Calculated properties

GGA-PBEsol run on Y3Ni2AuIn3 in P-62m, (10-10) surface, 6.5 Å film finished: surface energy = 1.48 J/m2
GGA-PBEsol run on rock-salt CdS in Fm-3m finished: longitudinal speed of sound in a polycrystal = 4.712 km/s, transverse speed of sound in a polycrystal = 2.510 km/s, elastic Debye temperature = 309.4 K; vs measured: CdS (P63mc): longitudinal speed of sound 4.5 km/s (300 K), transverse speed of sound 1.79 km/s; CdS (wurtzite, P63mc): Debye temperature 215 K (calorimetric, low-temperature limit)